First-principles data

amorphous SiO₂ surface with 4.1 OH groups per nm², band of the antisymmetric C-H stretch of CH3 bonded to Si (4 modes per cell) at the reacting site after the step O-H* + SiMe3(OMe) → O-SiMe2(OMe)* + CH4, 1.5 nm² supercell | rev-vdW-DF2 (remark: such values missed their lab check in r2SCAN+rVV10; one small patch, and a learned potential made the glass; the product may have lower forms) | ω_harm (intensity-weighted mean): 3025 1/cm
a-In-Ga-O (cation ratio In:Ga = 2:1), O atom (bonded to 2 In and 1 Ga at 1.82 to 2.08 Å), quenched sample no. 8, free of defects | DFT (r2SCAN) (remark: such values missed their lab check; a learned potential made the glass) | ¹⁷O C_Q: 5.78 MHz | η (EFG): 0.17
4H-SiC [P6₃mc], pair made of chlorine on the carbon site and phosphorus on the silicon site (Cl_C–P_Si), 4H polytype, charge 0, on the C site with 4 Si at 1.88 to 1.90 Å and the Si site with 4 C at 1.89 to 1.90 Å, atom: P with 3 C at 1.81 Å and 3 Si at 2.47 Å, part of the defect | DFT (r2SCAN) | ground-state q_Bader(P): 1.32 e
α-Al2O3 [R-3c], Bi on Al's site, charge -1, spin 1/2, about C3 symmetry, nucleus: O with 3 Al at 1.80 to 1.91 Å, 2.6 Å from the atom with the most spin, mean of 3 alike | hybrid DFT (HSE06) | Fermi contact hyperfine coupling a_iso of ¹⁷O: -53.7 MHz | anisotropic part b of the ¹⁷O hyperfine interaction (A∥ = a_iso + 2b): -7.18 MHz | nuclear quadrupole coupling constant of ¹⁷O: 3.07 MHz | quadrupole asymmetry parameter: 0.76 | N↑ − N↓ in the atom's Voronoi cell: 0.059 electrons | s-orbital spin population in the atom's PAW sphere: 0.006 electrons